Relaxed structures from a DFT study of the recoil ejection of Cl from the surface of hydroxylated monoclinic HfO2(001), with 7.6 bridging OH per nm², then modified (added HCl: 0.9 per nm²)

They can include metastable forms, forms that only their symmetry keeps from distorting, and reference structures, such as a clean host or a free molecule. Many lattices were held, and may come from another functional. Learned potentials proposed many of the starting structures, and made any amorphous part.

A slab (1 Cl, 17 H, 32 Hf and 72 O atoms), relaxed in r2SCAN with the first 36 atoms held:
122
Lattice="10.179 0 0 0 10.3684 0 0 0 26.2" pbc="T T F"
H 3.292 1.962 2
H 8.381 1.962 2.001
H 3.289 7.146 2
H 8.379 7.145 2
O 3.831 1.323 2.473
O 8.92 1.323 2.473
O 3.829 6.508 2.472
O 8.919 6.507 2.472
H 0.565 0.193 2.641
H 5.654 0.192 2.641
H 0.564 5.377 2.64
H 5.653 5.374 2.643
O 4.339 3.886 2.775
O 9.429 3.885 2.775
O 4.34 9.069 2.774
O 9.429 9.069 2.774
O 1.188 0.791 3.1
O 6.277 0.791 3.099
O 1.187 5.975 3.099
O 6.276 5.973 3.1
Hf 2.993 4.966 3.691
Hf 8.083 4.966 3.691
Hf 2.994 10.15 3.691
Hf 8.083 10.15 3.691
Hf 5.069 2.405 3.925
Hf 10.159 2.406 3.925
Hf 5.069 7.59 3.924
Hf 10.158 7.59 3.924
O 1.733 3.438 4.218
O 6.823 3.437 4.218
O 1.733 8.621 4.218
O 6.823 8.621 4.218
O 3.591 1.225 5.029
O 8.681 1.225 5.029
O 3.591 6.409 5.028
O 8.681 6.409 5.028
O 4.029 3.889 5.306
O 9.118 3.89 5.305
O 4.032 9.074 5.306
O 9.114 9.072 5.313
O 0.812 1.647 5.83
O 5.905 1.645 5.831
O 0.814 6.831 5.828
O 5.9 6.832 5.831
Hf 2.461 2.771 6.192
Hf 7.551 2.775 6.194
Hf 2.462 7.957 6.19
Hf 7.543 7.961 6.198
Hf 9.795 0.215 6.648
Hf 4.704 5.395 6.647
Hf 9.789 5.404 6.649
Hf 4.715 0.211 6.654
O 1.296 4.266 6.929
O 6.391 4.264 6.931
O 1.303 9.448 6.925
O 6.397 9.446 6.95
O 3.135 1.322 7.591
O 8.221 1.327 7.599
O 3.136 6.511 7.588
O 8.215 6.517 7.594
O 3.608 3.833 7.864
O 8.708 3.839 7.861
O 3.626 9.019 7.864
O 8.71 9.028 7.891
O 0.368 0.896 8.506
O 5.458 0.893 8.527
O 0.354 6.088 8.517
O 5.456 6.08 8.516
Hf 2.053 4.959 8.789
Hf 7.156 4.96 8.804
Hf 2.058 10.136 8.801
Hf 7.172 10.154 8.836
Hf 4.302 7.571 9.248
Hf 4.255 2.361 9.26
Hf 9.368 2.375 9.256
Hf 9.345 7.572 9.278
O 0.866 3.507 9.587
O 5.93 3.51 9.584
O 0.881 8.65 9.577
O 5.982 8.679 9.602
O 2.714 1.227 10.176
O 7.825 1.28 10.198
O 2.734 6.445 10.164
O 7.817 6.452 10.184
O 3.166 3.929 10.415
O 8.255 3.951 10.395
O 3.194 9.093 10.396
O 8.286 9.16 10.485
O 4.966 1.737 11.207
O 10.109 1.741 11.182
O 5.005 6.93 11.234
O 10.117 6.892 11.224
Hf 1.671 7.925 11.409
Hf 1.567 2.921 11.524
Hf 6.648 2.884 11.496
Hf 6.699 8.069 11.529
Hf 3.817 0.126 11.742
Hf 3.89 5.291 11.739
Hf 8.925 5.305 11.759
Hf 8.876 0.277 11.871
O 0.493 9.502 12.092
O 0.455 4.387 12.195
O 5.555 4.37 12.231
O 5.489 9.535 12.223
H 6.506 0.499 12.695
O 7.182 1.23 12.703
O 2.483 1.361 12.787
O 2.415 6.44 12.774
O 7.403 6.415 12.775
O 8.048 3.751 12.915
H 6.726 5.713 12.917
O 2.814 9.019 12.946
O 8.03 8.998 12.927
O 2.918 3.907 13.002
H 0.828 9.78 12.961
H 1.782 5.753 13.063
H 3.478 3.244 13.422
H 8.562 3.16 13.488
H 3.326 8.42 13.502
H 1.929 1.117 13.55
H 7.927 8.961 13.884
Cl 9.838 1.04 14.185
